| Formula | Symmetry | Case | Functional | Result | measured |
|---|---|---|---|---|---|
| ZrTeSe | #156 | - | r²SCAN+rVV10 | density 5.81 g/cm³; energy above competing phases 3 meV/atom; cohesive energy 5.04 eV/atom | - |
| RbInTe3 | #14 | - | r²SCAN+rVV10 | energy of formation -0.65 eV per atom | - |
| barite-type CaSO4 | - | - | DFT-r2SCAN | density 3.20 g/cm³; energy above competing phases 44 meV/atom; cohesive energy 5.08 eV/atom | CaSO4 (CaSO4 II (anhydrite), Cmcm): density 2.96 g/cm³; CaSO4 (Cmcm): cohesive energy 2887.8 kJ/mol (298 K, enthalpy of atomisation at 298.15 K) |
| Li7N2F | #160 | - | DFT-PBEsol | volume 9.3 Å³ per atom | - |
| MgAu3 | I4/mmm | - | DFT-PBE | bulk modulus 113 GPa | - |
| Mg2Zr7Pt | #123 | - | DFT-r2SCAN | energy of formation -0.19 eV per atom | - |
| BiHgF5 | #156 | - | DFT-r2SCAN | energy of formation -2.08 eV per atom | - |
| Ti2TaMo | F-43m | no spin | r²SCAN+rVV10 | energy of formation -0.01 eV per atom | - |
| Rb2PaWO6 | #225 | - | DFT-HSE06 | theoretical band gap 1.35 eV | - |
| Ca3SbBr6 | #164 | - | DFT-HSE06 | theoretical least direct gap 2.11 eV | - |
| Ta3Mn8Al5 | #123 | - | DFT-r2SCAN | density 7.99 g/cm³; energy above competing phases 22 meV/atom; cohesive energy 4.47 eV/atom; states at Fermi level 0.46 per eV per atom | - |
| Gd2MnCl | #194 | - | DFT-PBE | volume 27.4 Å³ per atom | - |
| HgTa2O6 | #36 | - | DFT-PBE | theoretical band gap 2.72 eV | - |
| MnPt5As | #123 | - | DFT-r2SCAN | density 16.59 g/cm³; energy above competing phases -9 meV/atom; cohesive energy 5.36 eV/atom; states at Fermi level 0.40 per eV per atom | - |
| GdNi3 | #166 | - | DFT-PBE | theoretical band gap 0.00 eV | - |
| Ag2Cu2O3 | I41/amd | - | DFT-PBE | energy of formation -0.35 eV per atom | - |